First-principles data

HfMgSc (No. 129)
functional: DFT-r2SCAN
interband ε2 (3 eV): 13
interband ε2 (5 eV): 5.1

Y6P3SeS2 (No. 12)
functional: DFT-r2SCAN
states at the Fermi level: 0.32 per eV per atom